First-principles data

| formula | space group | method | calculated band-gap energy [eV] |
|---|---|---|---|
| RbYTe<sub>5</sub> | P4bm, #100 | DFT-HSE06 | 0.79 |